| Compound | Symmetry | System | Functional | Remark | Result |
|---|---|---|---|---|---|
| AlH3Cl* → AlH2Cl* + H* on the Al-terminated θ-CuAl2(001) surface | - | - | rev-vdW-DF2 | this method missed its lab check | activation barrier relative to the adsorbed reactant 0.56 eV |
| Al(CH3)I(ads) → Al(CH3)(ads) + I(ads) on Al-terminated γ-TiAl(110) | - | - | RPBE//rev-vdW-DF2 | this method puts whole depositions too far uphill | surface reaction energy ΔE, each adsorbate in its own cell -0.03 eV |
| clean Co(0001) surface | - | etch step CH3F(g) → CH3 (on 3 Co) + F (on 3 Co) (CH3F breaking its C-F bond), 0.84 nm² surface cell | rev-vdW-DF2//r2SCAN+rVV10 | not checked against measurements | intrinsic barrier from the adsorbed state 1.03 eV; E_TS − E_separated reactants 0.83 eV; barrier height for the reverse reaction 2.22 eV; effective barrier, defined as the largest rise from any state to a later state 1.03 eV |
| cyclo[CH(SiI)CHCHCHCH] adsorbed on Si-terminated Mo3Si(110) | - | - | rev-vdW-DF2 | - | longest C–C bond in the adsorbed species 1.55 Å |
| gas-phase DEA reaction IrF3(OH) + e⁻ → IrF2(OH) + F⁻ | - | - | ωB97M-V//ωB97X-D3(BJ) | not checked against measurements | thermochemical threshold E_th(0 K) 0.35 eV |
| amorphous InGaZnO4 with a low mass density of 5.53 g cm⁻³ | - | O atom (bonded to 1 In and 2 Zn; 2.43 Å from the defect) at interstitial H (charge -1; as a hydroxyl; nearest metals Zn at 2.5 Å, Zn at 2.5 Å, Zn at 2.7 Å, Zn at 3.2 Å and Zn at 3.6 Å) | r2SCAN | such values missed their lab check; a learned potential made the glass; it may ionize in a larger cell; metals trap two of the electrons, and in HSE06 such forms are almost never as stable as charge +1; includes a lasting rearrangement of the glass | C_Q(¹⁷O) 5.00 MHz; asymmetry parameter η of the electric field gradient tensor 0.76 |
| surface-bound SiH3CH3 on PtSi (011) in the b < a < c axis setting, Si-terminated | - | - | r2SCAN+rVV10//rev-vdW-DF2 | the same calculation in rev-vdW-DF2 missed its lab check | adsorption energy E_ads (negative = bound) -0.33 eV; formation energy E_f with respect to gaseous CH4, SiH4 and H2 -0.07 eV |
| the gas-phase dissociation CFClBrI⁺ → CFClI + Br⁺ | - | - | ωB97M-V//ωB97X-D3(BJ) | not checked against measurements | D(0 K) 4.43 eV |
| rearrangement of adsorbed Ta(NH2)Br2 to adsorbed Ta(HBr)(NH)Br on the N-terminated (10-11) surface of ε-TaN | - | - | RPBE//rev-vdW-DF2 | only an estimate, as no saddle converged | activation barrier relative to the adsorbed reactant 1.56 eV |
| aqueous cleavage of the Ti-N bond of Ti(NH2)3-NHTi(NH2)3 (a cluster model of a nitrogen-rich nitride of Ti) by H3PO4 | - | 3 extra explicit H2O, [etchant] = 1 M, incoming ligand coordinates to the metal first | B3LYP-D4/C-PCM | this method missed its lab check; rough, as its top isn't a saddle; the metal has fewer neighbors than in many solids, so may react far more easily than its film; the metal may hold too few waters; ωB97M-V's barriers on metals are below measured ones; forms with a further bridge, which can be much lower, were left out | Gibbs energy change at 25 °C on going from the structure at the foot of the ωB97M-V barrier to the one at its top 38.4 kJ mol⁻¹ |
| SiO2 on Si(111) | - | O atom (bonded to 2 Si at 1.60 to 1.67 Å with an angle of 151°; 4.0 Å from the defect's centre; 0.9 Å into the amorphous SiO2 from the interface) at interstitial H (charge -1; 3.0 Å into the Si from the interface) in a stack | PBEsol ΔSCF on HSE06 geometries | atoms' shifts narrowly missed their lab check; one small model of the interface | ΔBE (O 1s, same atom, with defect minus without) -0.49 eV; O 1s binding-energy shift excluding final-state screening, vs. the same atom with no defect -0.47 eV; screening part of the defect-induced O 1s core-level shift (same atom, with vs. without the defect) -0.02 eV |
| C2H6 on Si-terminated RhSi(011) (MnP prototype, axes b < a < c) | - | - | r2SCAN+rVV10//rev-vdW-DF2 | the same calculation in rev-vdW-DF2 missed its lab check | adsorption energy E_ads (negative = bound) -0.30 eV; formation energy referenced to gas-phase CH4 and H2 0.50 eV |
| W | Im-3m | diffusion of the Ru_W-V_W complex, path: the lowest for long-range travel | PBEsol | - | activation energy for migration 1.66 eV |
| a-Al2O3 with a surface OH coverage of 7.2 per nm² | - | reaction [C2H5O]* + Mo(NtBu)2(NMe2)2 → NMe2* + [C2H5O]Mo(NtBu)2(NMe2) (Mo(NtBu)2(NMe2)2 = bis(tert-butylimido)bis(dimethylamido)molybdenum) at a full inhibitor layer of ethanol (bound by EtOH + OH* → C2H5O* + H2O; 5.4 per nm²), less one molecule per cell,, 1.11 nm² supercell | optB88-vdW//r2SCAN+rVV10 | not checked against measurements; one patch of a glass that a learned potential made; the slab has a lower form | E(separated products) − E(separated reactants) 0.39 eV |
| surface step IrH* + H* → Ir* + H2* on the Ir(111) surface | - | - | RPBE//rev-vdW-DF2 | probably too high; no saddle, and the path may rise further; the top lies below the separated reactants or products | E_max(proposed path) − ΣE(separately adsorbed reactants) 0.87 eV |
| nickel silicide NiSi | Pnma | hydrogen displaced off-center from the silicon lattice site | RPBE + defect scattering theory | not checked against measurements | Tr(Δρ_0)/(3c) (c → 0) 10.1 μΩ cm per at.% |
| reaction H2* + F* → HF* + H* on Ru/Si-terminated CsCl-type RuSi(110) | - | - | rev-vdW-DF2 | this method missed its lab check | transition-state energy relative to the separately adsorbed reactants 0.94 eV |
| wurtzite GaN | P6_3mc | Ga_i, spin magnetic moments of 1 and 0 μB in charge states +2 and +1, respectively | r2SCAN + one-dimensional multiphonon theory with HSE06 coupling | one vibration describes it poorly; such values missed their lab check badly, and real capture can be far faster | hole-capture cross section of the +1 charge state at 300 K, direct multiphonon process 3.7e-20 cm² |
| removal of one hydrogen atom from an isolated H2Se molecule to leave SeH | - | - | r2SCAN-D4//ωB97X-D3(BJ) | not checked against measurements | bond dissociation energy at 0 K 3.28 eV |
| polar orthorhombic (Pca21) ZrO2 with Mg on 3.12% of the cation sites and Mo on 3.12% of the cation sites | - | stress-free, one quasi-random Zr30MgMoO64 cell | PBEsol | - | ε_r^S (static, mean) 27.9; clamped static relative permittivity along a (long axis) 23.6; ε_b at fixed strain (static) 30.0; ε_c at fixed strain (static, polar axis) 30.1 |
| dissociation of adsorbed Ni(CH3N(CH3)CH2C(CH3)O) into Ni* and CH3N(CH3)CH2C(CH3)O* on Ni(111) | - | - | harmonic transition-state theory on RPBE//rev-vdW-DF2 | close to its periodic image, so may depend on the cell's size | log10 of the rate constant of the forward reaction in s⁻¹ at 200 °C -5.4; log10 of the rate constant of the forward reaction in s⁻¹ at 300 °C -2.6; log10 of the rate constant of the forward reaction in s⁻¹ at 400 °C -0.6; log10 of the backward rate constant in site⁻¹ s⁻¹ at 300 °C and unit coverages 8.9 |
| HCl attack on a Si(OH)2F-OSiH3 cluster representing SiO2 with Si–O bond rupture in aqueous medium | - | 3 more waters included explicitly, 1 mol dm⁻³ etchant with its components already associated, proceeds directly with no adduct | B3LYP-D4/C-PCM | this method missed its lab check | Gibbs energy change at 25 °C on going from the structure at the foot of the ωB97M-V barrier to the one at its top 97.4 kJ mol⁻¹ |
| (10-10)-oriented 180° wall in LiTaO3 (R3c) | - | ferroelectric X wall, ε_1 = ε_2 = +3% (axis 3 polar) | HSE06 on r2SCAN+rVV10 geometries | not checked against measurements | calculated band gap (of a single domain, on the supercell's k-mesh) 5.3 eV; calculated band gap (with the walls, on the supercell's k-mesh) 4.9 eV; valence band maximum relative to that of a single domain 0.07 eV; conduction band edge relative to a single domain's -0.35 eV |
| β-Si3N4(0001) with 6.0 NH2 and 6.0 NH per nm² | - | C atom (bonded to 3 H and Al; one of 3 alike) of intact adsorbed AlMe3, coverage 0.67 per nm² | r2SCAN ΔSCF on r2SCAN+rVV10 geometries | not checked against measurements | C 1s binding energy shift relative to C bonded to 3 H and Al in gas-phase trimethylaluminum -2.54 eV; initial-state contribution to ΔE_B(C 1s), referenced to the C site with one Al and 3 H neighbors in Al(CH3)3(g) -1.53 eV; final-state (screening) part of the C 1s shift (relative to C bonded to 3 H and Al in gaseous AlMe3) -1.01 eV |
| tetragonal (P42/nmc) ZrO2 with Gd on 12.5% of the cation sites, Ce on 6.25% of the cation sites and compensating vacancies on 3.12% of the O sites | - | stress-free, one quasi-random Zr26Gd4Ce2O62 cell | r2SCAN+rVV10 | not checked against measurements; the tetragonal cell is distorted, and is tetragonal only on average | Hill-averaged bulk modulus 186 GPa; modulus of rigidity (Hill average) 67 GPa |
| O migration toward the Al/Sc-terminated (111) face of Al3Sc from just beneath it | - | oxygen overlayer of 4.6 atoms/nm² (4 per cell), most loosely bound atom migrating from its most stable interstitial site in the top 2.15 Å to its most stable adsorption site, others left adsorbed | RPBE + harmonic transition-state theory on rescaled rev-vdW-DF2 geometries and vibrations | not checked against measurements | log10 k (k in s⁻¹) at 200 °C 12.2; log10 k (k in s⁻¹) at 300 °C 12.3; log10 k (k in s⁻¹) at 400 °C 12.4 |
| titanium silicide TiSi2 | Fddd | freestanding 0.64-nm-thick (001)-oriented thin film, short axis a, long axis c, 3 layers of atoms, ordered N adsorption on the top surface only, areal density 5.1 at./nm², temperature 300 K, transport direction [100] | RPBE on rescaled r2SCAN geometries | not checked against measurements | width-normalized ballistic conductance at ΔE_F = -0.2 eV 3.91 G₀/nm; width-normalized ballistic conductance at ΔE_F = -0.1 eV 3.73 G₀/nm; width-normalized ballistic conductance at ΔE_F = +0.1 eV 3.93 G₀/nm; width-normalized ballistic conductance at ΔE_F = +0.2 eV 4.86 G₀/nm |
| model native oxide of W: a-WO3, 4.1 OH nm⁻² | - | reaction O-H* + MoCl5 → O-MoCl4* + HCl at a full inhibitor layer of butanethiol (bound by BuSH + OH* → C4H9S* + H2O; 4.1 per nm²), less one molecule per cell,, 1.46 nm² supercell | optB88-vdW//r2SCAN+rVV10 | not checked against measurements; from a constrained structure, not a true saddle; one patch of a glass that a learned potential made; the constraint may raise the top; the true top may be higher | energy of the transition state with respect to the separated reactants 0.35 eV; transition-state energy relative to the adsorbed state 1.90 eV; transition-state destabilization by the inhibitor (positive if raised), inhibited minus uninhibited surface at their respective best sites 0.73 eV |
| diffusion of the Si self-interstitial along the coincidence interface of tetragonal WSi2(110) with Si-terminated 3C-SiC(111) | - | 4:9 supercell match, relative rotation 0.2°, with the strain (-1.7% and -2.5%) applied to SiC | PBEsol | the same calculation in r2SCAN missed its lab check; an idealized interface | [-111] migration barrier 1.02 eV; migration barrier in the plane, perpendicular to [-111] 1.02 eV; lowest-direction migration energy relative to bulk 0.58 eV; migration barrier in the easiest direction minus the bulk's, plus the segregation energy -3.32 eV |
| (101) face of alpha-cristobalite SiO2 with 2.4 O-bound trimethylsilyl groups and 2.4 OH groups per square nanometre | - | C atom (in a molecule with no bond to the surface; bonded to 3 H and C; one of 2 alike) of intact adsorbed iPrOH, at a coverage of 0.61/nm² | HSE06 ΔSCF on r2SCAN+rVV10 geometries | its lab check passed, but had no case like this; one of several forms of this termination | C 1s XPS binding energy referred to the vacuum level of the surface before adsorption and calibrated to a single measured peak 289.71 eV |
| Ti-substituted ZrO2 (monoclinic, P21/c) with a Ti cation fraction of 6.25% | - | coherent with the (001) plane of the polar phase at +1% biaxial strain, in its own most stable orientation, one SQS supercell (Zr30Ti2O64) | HSE06 on r2SCAN+rVV10 geometries | not checked against measurements | calculated band gap (counting any defect levels) 4.7 eV |
| a Ga dangling bond (backed by two As and one O) near the interface of Al2O3 on Ga-terminated GaAs(001) | - | 0.8 Å into the GaAs from interface 1, the upper cation-terminated (001) face of GaAs against Al2O3, total charge 0, reaction: Ga• + H2O → Ga-OH + H | RPBE | one path at one site in one model; the released atom ends up bonded, not free; an end point may not be fully relaxed; the path dips below its start; not checked against measurements | E_a (forward) 0.44 eV |